At the r2SCAN+rVV10 level, a cluster of 5 Nb atoms on a 1L h-BN sheet (most favorable stacked or standing-up configuration) shows a minimum intra-cluster Nb-Nb bond length of 2.20 Å, a min. distance to a surface nitrogen atom of 2.30 Å, a cluster net charge from Bader analysis of 0.91 e, a Hirshfeld-partitioned net spin moment on the supported cluster of 0.8 μB and a cluster adhesion energy referenced to the unrelaxed gas-phase cluster in its supported shape (positive means bound) of 2.47 eV. According to r2SCAN+rVV10, a 4-atom Nb cluster on Ru(0001) (lowest flat-lying form) has a minimum intra-cluster Nb-Nb bond length of 3.00 Å, a min. distance to a surface ruthenium atom of 2.33 Å, a cluster net charge from Bader analysis of 2.74 e, a Hirshfeld-partitioned net spin moment on the supported cluster of 0.0 μB and a cluster adhesion energy referenced to the unrelaxed gas-phase cluster in its supported shape (positive means bound) of 20.42 eV. At the r2SCAN+rVV10 level, Nb cluster with 6 atoms on W(110) (energetically preferred flat adsorption geometry) shows a minimum intra-cluster Nb-Nb bond length of 2.67 Å, a min. distance to a surface tungsten atom of 2.58 Å, a cluster net charge from Bader analysis of 1.37 e, a Hirshfeld-partitioned net spin moment on the supported cluster of 0.8 μB and a cluster adhesion energy referenced to the unrelaxed gas-phase cluster in its supported shape (positive means bound) of 26.18 eV. At the r2SCAN+rVV10 level, the TiN(100)-supported Nb_5 cluster (bare support) (most favorable stacked or standing-up configuration) shows a minimum intra-cluster Nb-Nb bond length of 2.59 Å, a min. distance to a surface nitrogen atom of 2.04 Å, a cluster net charge from Bader analysis of 0.86 e, a Hirshfeld-partitioned net spin moment on the supported cluster of 1.8 μB and a cluster adhesion energy referenced to the unrelaxed gas-phase cluster in its supported shape (positive means bound) of 10.19 eV. According to r2SCAN+rVV10, a 3-atom Nb cluster on monolayer WSe2 (lowest heaped or upright form) has a minimum intra-cluster Nb-Nb bond length of 2.24 Å, a min. distance to a surface selenium atom of 2.58 Å, a cluster net charge from Bader analysis of 0.82 e, a Hirshfeld-partitioned net spin moment on the supported cluster of 0.7 μB and a cluster adhesion energy referenced to the unrelaxed gas-phase cluster in its supported shape (positive means bound) of 2.47 eV.